Calculated properties

[HSE06] CrFeB₂ in Amm2, no. 38 (remark: doubtful): V/N = 8 Å³ per atom
[r2SCAN] HfPt₅ in P2/m, no. 10: V/N = 16 Å³ per atom
[LDA] TiTa2Mo in F-43m: V/N = 16 Å³ per atom
[MACE-MPA-0+D3(BJ) (machine-learned potential)] Ba3Sn2O7 in Cmmm, +2% biaxial strain in the (001) plane: V/N = 16 Å³ per atom
[SCAN] NaBeP in P63/mmc: V/N = 17 Å³ per atom
[rVV10] C₂BiO₃ in C2/m, no. 12, (100)-plane biaxial strain: -2.4%: V/N = 14 Å³ per atom
[PBEsol] Sc₂InO in R-3m, no. 166: V/N = 16 Å³ per atom
[PET-OMat-S (machine-learned potential)] ScGa₂N₃ in Immm, no. 71: V/N = 10 Å³ per atom
[LDA] LaTeF in P-6m2, no. 187: V/N = 23 Å³ per atom
[r²SCAN+D3(BJ)] COSe in R3m: V/N = 23 Å³ per atom
[HSE06] Rh₂Sn₃Pb in Fmm2, no. 42: V/N = 20 Å³ per atom
[PET-MAD-S 1.6 (machine-learned potential)] Zr₂CN in Pnnm, no. 58: V/N = 13 Å³ per atom